First-principles data

crystal & case & method & remark & result \\
\hline
a-Ga-Zn-O (cation ratio Ga:Zn = 2:1) & Ga atom (with a share of the trapped electrons; neighbours O at 1.90, 1.98, 2.03 and 2.18 Å; nearest metal Ga at 2.53 Å; 1.55 Å from the defect) at an O vacancy with one H 2.6 Å away (charge -1; as H on metal; the missing O was bonded to 3 Ga; the metals nearest to the vacant site are Ga at 1.4 Å, Ga at 1.6 Å, Ga at 2.2 Å, Ga at 3.4 Å and Zn at 3.4 Å) & HSE06 ΔSCF on r2SCAN geometries & not checked against measurements; a learned potential made the glass; metals trap two of the electrons; without the cell's charged background, about 0.2 eV higher per unit of positive charge & ΔEB(Ga 2p) with respect to the pristine-film Ga average -0.46 eV \\
a-In-Ga-O (cation ratio In:Ga = 1:5) & Ga atom (neighbours O at 1.85, 1.89 and 1.93 Å; H at 1.55 Å; nearest metal Ga at 3.06 Å; 1.55 Å from the defect) at interstitial H (charge -1; as H on metal; nearest metals Ga at 1.6 Å, Ga at 2.9 Å, In at 3.4 Å, In at 3.4 Å and Ga at 3.5 Å) & LAK ΔSCF on r2SCAN geometries & not checked against measurements; a learned potential made the glass; usually not the lowest form at this charge; without the cell's charged background, about 0.2 eV higher per unit of positive charge & ΔEB(Ga 2p) with respect to the pristine-film Ga average -0.27 eV \\
amorphous Ga₂O₃ & Ga atom (with a share of the trapped electrons; neighbours O at 1.90 and 1.95 Å; H at 1.68 Å; nearest metal Ga at 2.47 Å; 1.2 Å from the defect) at an O vacancy with one H 2.4 Å away (charge -1; as H on metal; the missing O was bonded to 4 Ga; the metals nearest to the vacant site are Ga at 1.2 Å, Ga at 1.5 Å, Ga at 3.2 Å, Ga at 3.4 Å and Ga at 3.4 Å) & LAK ΔSCF on r2SCAN geometries & not checked against measurements; a learned potential made the glass; metals trap two of the electrons; without the cell's charged background, about 0.2 eV higher per unit of positive charge & ΔEB(Ga 2p) with respect to the pristine-film Ga average -0.04 eV \\
a-In-Ga-O (cation ratio In:Ga = 1:2) & Ga atom (with a share of the trapped electrons; neighbours O at 1.87, 1.97 and 2.11 Å; nearest metal In at 2.64 Å; 1.78 Å from the defect) at an O vacancy (charge 0; the missing O was bonded to 2 In and 1 Ga; nearest metals In at 1.6 Å, Ga at 1.8 Å, In at 2.7 Å, Ga at 3.0 Å and Ga at 3.3 Å) & LAK ΔSCF on r2SCAN geometries & not checked against measurements; a learned potential made the glass & ΔEB(Ga 2p) with respect to the pristine-film Ga average -0.08 eV \\
gallium nitride (GaN) & pair made of Zn on the Ga site and As on the N site, charge +1, atom: Ga with 3 N at 1.91 to 1.94 Å and 1 As at 2.30 Å, 2.3 Å from the defect & PBEsol ΔSCF on r2SCAN geometries & such values missed their lab check, which had only other elements; the ground state's spin is unsure; less sure, as charge may have moved towards the hole & Ga 2p core-electron binding energy shift (ΔCEBE) relative to the pristine lattice 0.35 eV \\
coherent epitaxial film of Al₀.₂₅Ga₀.₇₅N on the (0001) surface of GaN & Ga atom (bonded to 3 N at 1.97 to 2.08 Å and 1 Ga at 2.67 Å; 1.8 Å from the defect's centre; 3.5 Å into the GaN from the interface at the Ga face (0001) of GaN) at an N vacancy (charge -1; 4.2 Å into the GaN from the interface at the Ga face (0001) of GaN) in a stack & HSE06 ΔSCF & atoms' shifts narrowly missed their lab check; one small model of the interface; the alloy is an ordered stand-in & shift in the gallium 2p core-electron binding energy from its mean inside the pristine GaN -0.83 eV \\
a-Ga-Zn-O (cation ratio Ga:Zn = 5:1) & Ga atom (neighbours O at 1.88, 1.90, 1.94 and 1.97 Å; H at 1.74 Å; nearest metal Ga at 2.93 Å; 1.74 Å from the defect) at an O vacancy holding two H (charge 0; as two H on metals; the missing O was bonded to 3 Ga; nearest metals Ga at 1.7 Å, Ga at 1.9 Å, Ga at 2.1 Å, Zn at 2.9 Å and Ga at 3.0 Å) & r2SCAN ΔSCF & not checked against measurements; a learned potential made the glass & ΔEB(Ga 2p) with respect to the pristine-film Ga average -0.02 eV \\